Calculated properties

| formula | case | theory | remark | result |
|---|---|---|---|---|
| clean Ge0.875Sn0.125(001)-(2×1) surface, pseudomorphically strained to Ge (−1.9% strain) | reaction SiH3CH3(g) → SiH2CH3* + H* (dissociative adsorption) at the two atoms of one dimer (bare Ge and bare Ge), 2.56 nm² surface cell | RPBE//r2SCAN+rVV10 | not checked against measurements; one random arrangement of the alloy | adsorption energy before reaction (negative if bound) 0.18 eV; reaction energy (from the separated reactants to the product) -0.63 eV |
| amorphous In-Ga-Zn oxide (In:Ga:Zn = 1:1:4) | Zn atom (bonded to 4 O; 3.44 Å from the defect) at interstitial H (charge -1; as a hydroxyl; nearest metals Zn at 2.5 Å, In at 2.6 Å, Zn at 2.9 Å, In at 2.9 Å and Zn at 3.4 Å) | r²SCAN | not checked against measurements; a learned potential made the glass; metals trap two of the electrons, and in HSE06 such forms are almost never as stable as charge +1; includes a lasting rearrangement of the glass; without the cell's charged background, about 0.2 eV higher per unit of positive charge; with the core hole its sign may differ | initial-state Zn 1s binding-energy shift (relative to its element's mean in the defect-free film) -0.48 eV; initial-state Zn 1s binding-energy shift (relative to the same atom without the defect) -0.12 eV |